DFT results

Crystal	Case	Method	Remark	Result
C penetration into Ta(110)	1.6 C atoms/nm², from the lowest-energy site within 2.15 Å below the surface to the lowest-energy site at a depth of 2.15–4.3 Å	r2SCAN+rVV10 + harmonic transition-state theory on rescaled rev-vdW-DF2 geometries and vibrations	-	lg(k/s⁻¹) at 200 °C -7.8; lg(k/s⁻¹) at 300 °C -4.2; lg(k/s⁻¹) at 400 °C -1.6
H_O (one H on an O site) in amorphous In-Ga-Zn oxide with In:Ga:Zn = 1:1:2	-	DD-PBE0	a learned potential made the glass; not checked against measurements; leaves out levels buried in the valence band; some of its traps are shallow in r2SCAN, and may ionise in a larger cell	scatter (standard deviation) over sites of the occupied Kohn-Sham defect level, q = -1 0.36 eV
melt-quenched amorphous InGaZnO$_4$ (quench rate 3 K/ps)	O atom (bonded to 2 In and 2 Zn; 2.83 Å from the defect) at an O vacancy holding two H (charge +2; as one H on metal and a hydroxyl; the missing O was bonded to 2 In and 1 Zn; nearest metals In at 2.1 Å, Zn at 2.1 Å, In at 2.2 Å, Ga at 2.9 Å and Zn at 3.4 Å)	r2SCAN	such values missed their lab check; a learned potential made the glass	nuclear quadrupole coupling constant C_Q of ¹⁷O -2.41 MHz; η (EFG) 0.74
elementary step SiCl$_3$CH$_3$* + * → SiCl$_2$CH$_3$* + Cl* on TaSi$_2$(10$\bar{1}$2) with Si termination	-	r2SCAN+rVV10//rev-vdW-DF2	not checked against measurements	Δ$_r$E for separately adsorbed species -0.83 eV
amorphous In-Ga-Zn oxide (In:Ga:Zn = 2:1:2)	O atom (bonded to 2 Ga and 1 Zn; 3.02 Å from the defect) at an O vacancy holding two H (charge 0; as two H on metals; the missing O was bonded to 1 In, 1 Ga and 2 Zn; nearest metals Zn at 2.0 Å, Zn at 2.0 Å, Ga at 2.5 Å, In at 2.8 Å and Zn at 3.1 Å)	HSE06 on r2SCAN geometries	such values missed their lab check; a learned potential made the glass; includes a lasting rearrangement of the glass	nuclear quadrupole coupling constant C_Q of ¹⁷O 5.98 MHz
bare (0001)-oriented ruthenium surface	intact adsorbed HexSH, surface coverage 0.99 nm⁻²	r2SCAN on r2SCAN+rVV10 geometries	at best metastable, as a reacted form is lower	adsorbate-modified work function 3.86 eV
fluorite-type CoSi$_2$	He hopping between interstitial positions, path: the lowest for long-range travel	PBEsol	not checked against measurements	activation energy for migration under hydrostatic strain, volume change -1.5% 3.302 eV; activation energy for migration under hydrostatic strain, volume change +1.5% 3.035 eV; diffusion barrier with -2% equibiaxial strain applied in the (001) plane (most favourable orientation) 3.264 eV; lowest migration barrier over all orientations with uniaxial stress along [100] giving +1% strain 3.138 eV
aqueous conversion of [Mn(HO2)(OH)(H2O)4] (octahedral, sextet, ligand bound by 1 O, protonated at O) to [Mn(H2O2)(OH)2(H2O)3] (octahedral, sextet, ligand bound by 1 OH, protonated at O and coordinated O)	balanced by liquid water; ligand, in any protonation state: peroxide	LC-ωPBE-D3(BJ)/SMD//B3LYP-D4 with no outer waters	not checked against measurements	standard Gibbs energy difference (products − reactants) at 25 °C -4.7 kJ/mol